Computed values

compound	space group	case	functional	remark	result	measured
Cs2ZnBr4	#62	-	rSCAN	doubtful: it includes the strain energy of another functional's geometry	E_form -1.75 eV/atom	-
Mo	-	(0 0 1) slab, d_slab = 9.4 Å	DFT (LDA)	-	work function 4.29 eV	work function 4.5 eV (single crystal, (001) face, thermionic emission)